DFT results

W₃Se₃S₂Te (Cm, no. 8)
functional: r²SCAN+D3(BJ)
hole effective mass m_h* harmonically averaged over directions: 0.802 m0
ΔH_mix relative to W₃S₅Te (Cm) and W₃Se₅Te (Cm): 5.802 meV atom⁻¹

CdSnSCl₂ (Cmcm, no. 63)
functional: r²SCAN+rVV10
hole effective mass m_h* harmonically averaged over directions: 1.584 m0